At the r2SCAN level, Sn4SSeTe2 [No. 166] shows a V/N of 28.9 Å^3/atom.
According to G0W0+BSE, indium gallium aluminum nitride (InGaAl2N4) [No. 12] (at 7.5 GPa) has a real part of the complex refractive index at 589 nm with excitonic effects of 2.465.
At the PBEsol level, Si6GeCSn4 [No. 5] shows a density of states within about 0.4 eV of the Fermi energy of 0.160 states/eV per atom, a maximum zone-centre vibrational frequency of the computational cell of 582.2 cm^-1 and a formation energy referenced to the Imm2 phases of Si3GeSn2 and Si3CSn2 of -26.91 meV/atom.
According to HSE06, intermetallic TiMnCoSn [No. 216] has a minimum optical phonon frequency ω_min at the Γ point (imaginary modes negative) of 235.2 cm^-1.
According to PBEsol, Ti4Si3Ge [C2/m] has a V/N of 14.5 Å^3/atom.
At the HSE06 level, chalcopyrite CuAlSe2 [No. 122] (+0.75% uniaxial strain along [110]) shows a mean transverse normal strain of -0.219 %.
According to PBEsol, CsMg2Zn2As3 [Pmmm] has a minimum optical phonon frequency ω_min at the Γ point (imaginary modes negative) of 44.83 cm^-1.
At the HSE06+D3(BJ) level, Al2Cl2I3Br [P1] shows a calculated electronic band gap of 3.66 eV.
At the HSE06 level, intermetallic LaAgMgAl4 [No. 123] shows a C33 of 148.1 GPa, a C44 of 40.21 GPa, a Poisson's ratio (Voigt–Reuss–Hill average) of 0.224, a polycrystalline longitudinal elastic wave velocity vl of 5.420 km/s, a transverse wave speed cT in a polycrystalline solid of 3.233 km/s and a Debye temperature from elastic constants of 384.2 K.
At the r2SCAN level, NaBaSF [No. 129] (+3.6% uniaxial strain along [001]) shows a static relative permittivity of 11.2.
At the PBEsol level, CdCN2 [No. 166] shows a calculated electronic band gap of 2.29 eV.
According to SCAN+rVV10, half-Heusler ScPtSb [No. 216] (-2% biaxial strain in the (110) plane) has an E(ε) − E(0) of 14.29 meV/atom and a half-trace of the in-plane stress tensor (compression negative) of -5.499 GPa.
At the PBEsol level, stannite Cu2CdSnSe4 [I-42m] (remark: without LO-TO splitting) shows a maximum zone-center phonon frequency (no LO-TO splitting) of 225 cm^-1.
According to LDA, indium aluminum sulfide (InAl2S3) [No. 12] (remark: doubtful) has a conduction-band effective mass of 0.40 m₀.
At the WC level, C15b Laves phase MgSnCu4 shows a density of states within about 0.2 eV of the Fermi energy of 0.149 states/eV per atom.
According to rVV10, HfZrSe2Te2 [No. 156] has a bulk elastic modulus of 31 GPa.
At the PET-OMAD-S (machine-learned potential) level, La6P2Se3S [No. 5] shows a formation energy from the elements of -1.82 eV atom⁻¹.
According to N12, Na2CaSiSe4 [I-42m] has a static relative permittivity of 14.1.
At the HSE06+D3(BJ) level, LaAt3 [No. 63] shows a calculated electronic band gap of 1.90 eV.
According to PBEsol, TaNbTi2C3 [R3m] has a formation energy from the elements of -0.74 eV atom⁻¹.
At the LDA level, zirconium titanium chloride (ZrTiCl6) [No. 225] (remark: not the ground state) shows a density of states within about 0.4 eV of the Fermi energy of 0.556 states/eV per atom, a spin polarisation of the electronic states near the Fermi level of 43.71 % and a largest single-site spin moment (m_max) of 0.960 Bohr magnetons.
According to HSE06, MnZnSn2O6 [R3] (remark: without LO-TO splitting) has a maximum zone-center phonon frequency (no LO-TO splitting) of 638 cm^-1.
According to r2SCAN, copper aluminum tungsten oxide (CuAlW2O8) [No. 15] has a formation energy from the elements of -2.28 eV atom⁻¹.
At the Stillinger-Weber (force field) level, Cd6S5Se [P3m1] shows a V/N of 25.3 Å^3/atom.
According to PET-OMAD-S (machine-learned potential), In2GaAlAs4 [Amm2] has a V/N of 25.4 Å^3/atom.
According to r2SCAN, intermetallic CoNiAg4 [No. 123] has a D_calc of 10.03 g/cm3, a mean nearest-neighbour distance of 2.700 Å, a unit-cell edge length a of 2.783 Å, a c lattice constant of 11.74 Å and a mean bond length between the Ag site and its 12 nearest neighbours of 2.805 Å.
According to vdW-DF2, anticotunnite Li2O (+2.4% biaxial strain in the (001) plane, other dimensions held) has an E(ε) − E(0) of 4.981 meV/atom and a half-trace of the in-plane stress tensor (compression negative) of 3.847 GPa.
At the r2SCAN level, intermetallic LaAg2Ga2 [No. 139] shows a phonon-limited basal-plane resistivity at 300 K of 22.89 μΩ cm, a ρph(300 K) along c of 13.65 μΩ cm, a λe-ph of 0.460 and an electron mean free path at 300 K of 7.474 nm.
According to PBEsol, SrTiF6 [R-3m] has a bulk elastic modulus of 63 GPa.
At the HSE06 level, hafnium zirconium nitride (Hf3ZrN4) [No. 123] shows a V/N of 11.6 Å^3/atom.
According to PBEsol, lithium magnesium thallium oxide (LiMgTlO3) [No. 44] has a formation energy from the elements of -1.72 eV atom⁻¹.
According to HSE06, potassium palladium oxide (K2PdO3) [No. 12] has a calculated electronic band gap of 2.20 eV.